Calculated properties

HSE06 on r²SCAN+rVV10 geometries run on Mg and W co-doped wurtzite GaN (37.5% and 12.5% of cation sites, respectively), cell relaxed to zero stress, single Ga24Mg18W6N48 SQS, lowest-energy polarization inversion path found with no imposed uniformity, 48 f.u. (remark: not checked against measurements) finished: switching barrier = 58.9 meV per formula unit
r²SCAN ΔSCF on r²SCAN+rVV10 geometries run on pristine gold (111) substrate, Al atom (in C2H6Al; bonded to 2 C, and to 2 Au of the surface) of the adsorbed product of the step AlMe3 → AlMe2* + Me*, adsorbate coverage of 0.86 per nm² (remark: not checked against measurements; the real surface's full reconstruction is left out; the product may have lower forms) finished: core-level Al 2p3/2 binding-energy shift (relative to Al bonded to 3 C in gaseous AlMe3, after adding the adsorbate-free surface's work function) = -1.74 eV, initial-state part of the Al 2p3/2 shift (relative to Al bonded to 3 C in gaseous AlMe3, after adding the adsorbate-free surface's work function) = 1.31 eV, final-state (screening) part of the Al 2p3/2 shift (relative to Al bonded to 3 C in gaseous AlMe3, after adding the adsorbate-free surface's work function) = -3.05 eV
RPBE ΔSCF on r²SCAN+rVV10 geometries run on pristine ruthenium (0001) substrate, C atom (bonded to H and 2 C; one of 2 alike) of intact adsorbed aniline, adsorbate coverage of 0.99 per nm² (remark: not checked against measurements) finished: core-level C 1s binding-energy shift (relative to C bonded to H and 2 C in gaseous aniline, C-C 1.39 Å, the higher in binding energy of 2 such, after adding the adsorbate-free surface's work function) = -0.46 eV
PBEsol on HSE06 geometries run on ZnO, sulfur dopant on an oxygen site, charge +1, spin 1/2, about C1 symmetry, nucleus: O with 4 Zn at 1.94 to 1.99 Å, 3.28 Å from the atom with the most spin (remark: this charge is never the stable one; not fully relaxed; probably depends on the cell's size; sensitive to the k-mesh) finished: isotropic ¹⁷O hyperfine coupling a = -0.82 MHz, axial ¹⁷O hyperfine coupling b (A∥ = a + 2b) = -2.95 MHz, net spin on the atom (in its Voronoi cell) = 0.019 electrons